HSE06 hybrid DFT predicts that a N substitutional on O (N_{O}) in La2O (P4/mmm) (1 in 8) has an energy of substitution of 2.94 eV.
r2SCAN meta-GGA gives a (100)-oriented ordered PbSe0.4Te0.6 surface (Immm) (6.7 Å film) (remark: doubtful: the cells may differ in a second way, such as a distortion that only some of them made, so their differences needn't come from the stated change) an ionization potential (IP) of 4.72 eV.
DFT (PBEsol) gives H2NiC2N4 (Pnnm) a theoretical energy gap between occupied and unoccupied states of 0.891 eV.
HSE06 hybrid DFT gives a (100)-oriented AlInCu2Te4 surface (I-42m) (9.1 Å film) an average nearest-neighbour interatomic distance of 2.612 Å, a slab thickness between the outermost nuclei of 8.923 Å and a shortest interatomic distance of 2.536 Å.
r2SCAN-L predicts that Ga6Ag5Mg (C2/m) has an electronic DOS in a window of about ±0.4 eV centered on the Fermi energy of 0.334 states/eV per atom.
DFT-LDA predicts that a (110)-oriented GaPtCoMn surface (F-43m) (6.3 Å film) has an electronic DOS in a window of about ±0.2 eV centered on the Fermi energy of 0.895 states/eV per atom, a spin polarization P close to the Fermi level of -8.99 % and a largest local magnetic moment (spin contribution) of 3.799 Bohr magnetons.
AM05 predicts that a Ge substitutional on In (Ge_{In}) (next to 2 As and 2 P) in In3PAsSb (P-4m2) (1 in 12) (remark: doubtful: it includes the strain energy of another functional's geometry) has an energy of substitution of 0.90 eV.
DFT-LDA gives Sn2Ge3SeTe4 (Cm) a theoretical largest energy gap near the Fermi level of 0.442 eV and a theoretical energy gap between occupied and unoccupied states of 0.442 eV.
HSE06 hybrid DFT predicts that a (101)-oriented Ga3Zr5 surface (I4/mcm) (4.8 Å film) has a WF of 3.59 eV.
HSE06 hybrid DFT gives an Y substitutional on Zr (Y_{Zr}) in ZrPbO3 (Imma) (1 in 6) a theoretical largest energy gap near the Fermi level of 2.870 eV and a theoretical energy gap between occupied and unoccupied states of 0.000 eV.
WC gives a (010)-oriented Ag6La5Sr surface (Cmmm) (8.0 Å film) an electronic DOS in a window of about ±0.2 eV centered on the Fermi energy of 1.120 states/eV per atom.
r2SCAN-L gives In substituting for Zn (site 2 of 3) in Y6Zn5Sn (C2/m) (1 in 10) an electronic DOS in a window of about ±0.4 eV centered on the Fermi energy of 0.687 states/eV per atom.
PET-OMAD-S (machine-learned potential) gives a neutral Ga vacancy defect (v_{Ga}) in GaInSSe (Pmn21) (32-atom cell, from the pure elements) a formation enthalpy of 2.88 eV.
HSE06 hybrid DFT gives the (111) surface of Y6Al2O (Fm-3m) (16.4 Å film) a theoretical E_g of 0.00 eV.
PET-OMat-S (machine-learned potential) gives CdSrBaAs2 (Cmc21) (remark: without LO-TO splitting) a maximum zone-center phonon frequency (no LO-TO splitting) of 166 cm-1.
DFT (PBEsol) predicts that ordered In3Se0.5S0.5 (P2/m) has an average volume per atom of 25.2 A^3/atom.
BEEF-vdW gives AgCu7 (P4/mmm) (remark: doubtful: it includes the strain energy of another functional's geometry) a ΔH_f of 0.07 eV per atom.
DFT (PBEsol) gives a (100)-oriented Cu8Si surface (I4/mmm) (11.3 Å film) a WF of 4.52 eV.
WC gives a (110) film of ScRu2Bi (about 9 Å thick) (remark: doubtful) an electronic DOS in a window of about ±0.2 eV centered on the Fermi energy of 0.740 states/eV per atom.
r2SCAN+SOC predicts that ZrRhCuSi2 (I-4m2) has an average volume per atom of 14.7 A^3/atom.
PET-OMat-S (machine-learned potential) gives a neutral Ru vacancy (next to 2 Ge, 2 Mo, 4 Ru and 6 Si) in Mo2Ru3Si3Ge2 (P2/m) (30-atom cell, from the pure elements) a formation enthalpy of 1.77 eV.
r2SCAN meta-GGA gives ordered Ba0.8Sr0.2Zn (P4/mmm) an a-axis length of 4.024 Å, a unit cell dimension c of 20.34 Å, a crystal density of 4.859 g/cm3, an average nearest-neighbour interatomic distance of 3.482 Å and a shortest interatomic distance of 3.399 Å.
r2SCAN meta-GGA gives Pb2Sb2O4ICl (Amm2) (remark: doubtful: two programs disagree under PBEsol) an effective mass of electrons of 0.41 m₀.
r2SCAN meta-GGA predicts that a (110)-oriented CuPtCo surface (I4mm) (11.3 Å film) has a WF of 4.90 eV.
r2SCAN-L gives Si substituting for P (site 2 of 2) in GaAl6P4As3 (Imm2) (1 in 8) (remark: doubtful: it includes the strain energy of another functional's geometry) an energy of substitution of 1.78 eV.
r2SCAN+D3(BJ)-ATM gives a (110)-oriented IrScLiSb surface (F-43m) (4.5 Å film) a surface formation energy of 1.39 J/m².
HSE06 hybrid DFT predicts that a neutral Y self-interstitial (Y_{i}) in RhY3Si3 (P-1) (28-atom cell, from the pure elements) (remark: doubtful: it includes the strain energy of another functional's geometry) has a formation enthalpy of 4.29 eV.
r2SCAN0 gives In2ZnCu2Se2S3 (Cm) a theoretical E_g of 1.70 eV.
DFT (PBEsol) predicts that RhSr2H5 (I4mm) has an average volume per atom of 13.4 A^3/atom.
r2SCAN meta-GGA predicts that ZnPt2MgBa (I-4m2) has an electronic DOS in a window of about ±0.4 eV centered on the Fermi energy of 0.336 states/eV per atom.
MACE-MPA-0 (machine-learned potential) gives a neutral Bi vacancy defect (v_{Bi}) (site 2 of 3) in Bi5Cu2O12 (C2/m) (38-atom cell, from the pure elements) a formation enthalpy of 4.90 eV.
r2SCAN-L gives a neutral Zn-on-Mg antisite (Zn_{Mg}) (next to 7 Mg, 1 Y and 6 Zn) in Zn5YMg7 (Cm) (26-atom cell) an electronic DOS in a window of about ±0.4 eV centered on the Fermi energy of 0.326 states/eV per atom.